DFT results

formula & functional & remark & thermochemical reaction threshold ΔE(0 K) [eV] \\
\hline
the gas-phase dissociative electron attachment e⁻ + NI → N + I⁻ & ωB97M-V//ωB97X-D3(BJ) & not checked against measurements & -1.37 \\
gas-phase dissociative electron attachment e⁻ + SnH(NMe2)2 → Sn(NMe2)2⁻ + H & B2GP-PLYP-D3(BJ)//ωB97X-D3(BJ) & not checked against measurements & 0.63 \\